Computed values

| Crystal | Symmetry | System | Method | Remark | Result |
|---|---|---|---|---|---|
| AlCTi3 | No. 221 | r2SCAN-relaxed structure | r2SCAN + Boltzmann transport with a constant mean free path | this method missed its lab check; the lattice has imaginary phonons at 295 K in one or more functionals | apparent charge-carrier density from the modulus of the mean Hall constant at 295 K 2.85 ×10²² cm⁻³; Hall mobility per nm of mean free path at 295 K 1.34 cm2/V·s |
| ordered In0.125Al0.875N | No. 8 | O dopant on a N site, ordered alloy, 4b site with 3 Al and 1 In nearest neighbors at an average distance of 1.92 Å | r²SCAN | this charge state isn't settled | minimum O–Al interatomic distance in charge state 0 1.83 Å; O off-site displacement, q = 0 0.31 Å |
| amorphous phase of In-Ga-Zn-O with 1:3:6 cation stoichiometry | - | Zn atom (bonded to 4 O; 3.52 Å from the defect) at interstitial H (charge -1; as a hydroxyl; nearest metals Zn at 2.4 Å, Ga at 2.4 Å, Zn at 2.6 Å, Ga at 2.9 Å and Zn at 3.2 Å) | LAK on r2SCAN geometries | such values missed their lab check; a learned potential made the glass; it may ionize in a larger cell; metals trap two of the electrons, and in HSE06 such forms are almost never as stable as charge +1 | C_Q (e²qQ/h) of ⁶⁷Zn 12.4 MHz |
| isolated ZnO(11-20) slab of 10 cation planes built from the P6_3mc wurtzite phase | - | surface loading of 1 HCl for every 29 Å² of each face | r2SCAN+rVV10 | not checked against measurements | relative polar displacement (film center/bulk, along P_bulk) 100 %; magnitude of the lateral cation–anion polar displacement at the film's mid-thickness 0.626 Å; magnitude of the out-of-plane cation–anion polar displacement at the film center 0.000 Å |
| pair of neutral Si and Ni atoms in vacuum | - | lowest state found, head-on (180° c.m. scattering), c.m. energies | scalar-relativistic CCSD(T) | not checked against measurements | apsis of the collision at 1 eV 1.530 Å; apsis of the collision at 3 eV 1.459 Å; apsis of the collision at 10 eV 1.307 Å; apsis of the collision at 30 eV 1.106 Å; apsis of the collision at 300 eV 0.675 Å; apsis of the collision at 1000 eV 0.4572 Å |
| gaseous GeCl3(OCH2CF3) | - | name: trichloro(2,2,2-trifluoroethoxy)germane | ωB97M-V without VV10//ωB97X-D3(BJ) | not checked against measurements | isotropic static electronic polarizability 14.8 Å^3 |
| first intermediate of Si-N bond cleavage by HF in the silicon nitride cluster model SiF3-NHSiH3 in water | - | 3 further explicit waters, etchant at 1 mol/L, associative path; at this point: adduct | B3LYP-D4/C-PCM | - | Si-N bond distance (bond to the leaving group) 1.732 Å |
| grain boundary diffusion of Co in bcc Nb along the Σ3(111)[1-10] symmetric tilt boundary | - | - | GGA-PBEsol | the same calculation in r2SCAN missed its lab check; the interface's composition is only metastable; a lower structure of the clean boundary exists | Em of the substitutional Co–Nb vacancy pair along [1-10] 1.94 eV; Em of the substitutional Co–Nb vacancy pair along [11-2] 1.97 eV; migration energy of the Co interstitial or interstitialcy along [1-10] 2.02 eV; migration energy of the Co interstitial or interstitialcy along [11-2] 2.02 eV |
| gaseous RhH(MeCp)(NH2) | - | - | ωB97X-D3(BJ) | - | total dipole moment 2.43 D |
| 4-layer hexagonal (4H) form of KTaO3 | - | relaxed to zero stress | GGA-PBEsol | not checked against measurements; the 4H hexagonal cell's phonons weren't tested | E − E_perovskite 560.4 meV per formula unit |
| gaseous AlCl2(NMe2) | - | name: dichloro(dimethylamido)aluminium | ωB97X-D3(BJ) | - | zero-point vibrational energy (ZPVE) 2.360 eV |
| amorphous Al2O3 with 7.2 OH per nm² | - | Si atom (in Cl2HSi; bonded to H and 2 Cl, and to O of the surface) of reacted SiHCl3 (split into Cl2H2OSi (with OH from the slab, with no bond to the surface) and Cl (on Al)), coverage 0.90 per nm² | r2SCAN on r2SCAN+rVV10 geometries | one small patch, and a learned potential made the glass; the surface is metastable, as it has a lower form; other products may be lower | Q_Bader of Si (ground state) 2.91 e; QTAIM charge of Si in the presence of the core hole, including the hole's charge 2.44 e; Bader electron gain ΔN of the adsorbate in response to core ionization (overestimates the transferred charge) 0.25 |
| gaseous CF3COF | - | name: trifluoroacetyl fluoride | ωB97X-D3(BJ) | - | zero-point vibrational energy (ZPVE) 0.725 eV; lowest harmonic frequency 52 1/cm; largest harmonic wavenumber 1980 1/cm |
| gaseous AgCp | - | name: (cyclopentadienyl)silver | ωB97M-V//ωB97X-D3(BJ) | - | change in cation energy upon geometry optimization from the neutral structure -0.32 eV; ΔE for anion relaxation from the neutral equilibrium structure -0.14 eV |
| tetragonal (P42/nmc) ZrO2 | - | clamped to the polar phase's (111) plane at +2% biaxial strain, in its own lowest orientation | LDA | the same calculation in r2SCAN+rVV10 missed its lab check; functionals disagree widely | mean static dielectric constant at fixed strain 49.8; clamped out-of-plane static dielectric constant, with the fourfold axis tilted about 55° from the normal 31.1; lowest principal clamped static permittivity ε^S 19.0; intermediate principal static κ at fixed strain 41.4; maximum principal static dielectric constant, strain-clamped 88.9 |
| the reaction CH2CCH* → CHCCH* + H* on Si-terminated TaSi2(10-12) | - | - | r2SCAN+rVV10//rev-vdW-DF2 | the same calculation in rev-vdW-DF2 missed its lab check; the surface itself rearranges | barrier height from the adsorbed reactant to the transition state 0.89 eV |
| the fourth transition state in the aqueous cleavage of the Si-N bond of Si(NH2)3-NHSi(NH2)3 (a cluster model of silicon nitride) by HF with H3O⁺ | - | 3 further explicit waters, etchant at 1 mol/L, its parts already together, associative path; at this point: H transfer | B3LYP-D4/C-PCM | - | Si-N bond distance (bond to the leaving group) 1.802 Å; imaginary-mode frequency νi (magnitude) 701 1/cm |
| gas-phase ion-pair formation e⁻ + SnMe2I → SnMeI⁺ + CH3⁻ + e⁻ | - | - | CCSD(T)//ωB97X-D3(BJ) | not checked against measurements | thermochemical threshold at 0 K 9.61 eV |
| amorphous phase of In-Ga-Zn-O with 1:3:2 cation stoichiometry | - | O atom (bonded to 2 In and 1 Ga; 2.97 Å from the defect) at interstitial H (charge +1; as a hydroxyl; nearest metals Ga at 2.4 Å, Ga at 2.5 Å, Ga at 2.5 Å, Ga at 2.7 Å and In at 3.2 Å) | r²SCAN | such values missed their lab check; a learned potential made the glass | ¹⁷O quadrupolar coupling constant C_Q 5.03 MHz; asymmetry parameter of the nuclear quadrupole interaction 0.47 |
| aqueous equilibrium [B(OH)4]⁻ + H3PO4 ⇌ [B(HPO4)(OH)2]⁻ + 2 H2O | - | ligand, in any protonation state: phosphate | r2SCAN-D4/SMD//B3LYP-D4 with no outer waters | not checked against measurements, and ωB97M-V/SMD's mean absolute error on binding constants is 8.1 log units | base-10 logarithm of the equilibrium constant at 25 °C 12.4 |
| alpha-quartz O2Si | No. 154 | Sn dopant on a Si site adjacent to a native O interstitial, charge +2, spin 1, about C1 symmetry, nucleus: O with 2 Si at 1.61 to 1.62 Å, 2.82 Å from the atom with the most spin | HSE | - | principal component of A(¹⁷O) with the smallest absolute value 0.17 MHz; ¹⁷O HFC principal value Aii (second largest in magnitude) 0.24 MHz; oxygen-17 hyperfine interaction tensor eigenvalue farthest from zero -3.54 MHz; core correction A1c to the ¹⁷O Fermi-contact hyperfine coupling 0.77 MHz |
| low-density a-InGaZnO4 model with ρ = 4.75 g·cm⁻³ | - | O atom (bonded to 2 Ga and 1 Zn at 1.83 to 2.03 Å), quenched structure 2, no defects | HSE06 on r2SCAN geometries | such values missed their lab check; a learned potential made the glass | ¹⁷O quadrupolar coupling constant C_Q 5.62 MHz |
| step Al(Me-amd)Cl2_ads → Al(Me-amd)Cl_ads + Cl_ads over Al/Sc-terminated Al3Sc(111) | - | Me-amd: N,N'-dimethylacetamidinate | optB88-vdW//rev-vdW-DF2 | the same calculation in rev-vdW-DF2 missed its lab check; a pose with a barely broken bond is lower; an earlier saddle may be higher; the top lies below the separated reactants or products | barrier height from the adsorbed reactant to the transition state -0.06 eV |
| aqueous equilibrium [La(H2O)9]³⁺ + C6H5O7³⁻ ⇌ [La(C6H5O7)(H2O)6] + 3 H2O | - | ligand, in any protonation state: citrate | ωB97M-V/C-PCM//B3LYP-D4 with no outer waters | the same calculation in ωB97M-V/SMD missed its lab check | log10 K_assoc at T = 25 °C 32.6 |